DFT results

[PBEsol on r2SCAN geometries] ZnS (zinc sulphide) [No. 186], I1 stacking fault on (0001) (remark: not checked against measurements): planar fault energy = -7.3 mJ/m²
[rev-vdW-DF2] CH2NH2 adsorbed on Ru(0001): adsorbate net charge from Bader charge analysis = -0.15 e, work-function difference between the surface with and without the adsorbate, one adsorbate per 1.02 nm² = -0.91 eV, highest harmonic vibrational frequency of the adsorbate = 3408 cm^-1